DFT results

We ran HSE06 ΔSCF on r2SCAN+rVV10 geometries on a surface Hf atom (bonded to 6 O, and to N of the adsorbate; 1.8 Å below the adsorbate-free surface's top heavy atom) beside intact adsorbed trisilylamine on hydroxylated m-HfO$_2$($\bar{1}$11) with terminal and bridging OH coverages of 2.3 and 2.3 nm⁻² (coverage 0.76 per nm²) (remark: its lab check passed, but had no case like this; its calibration, in a metal, may not carry over; less sure for a transition metal in a compound) and found that its core-level Hf 4f7/2 binding energy (from the vacuum level of the adsorbate-free surface, calibrated to one measured line) is 21.32 eV.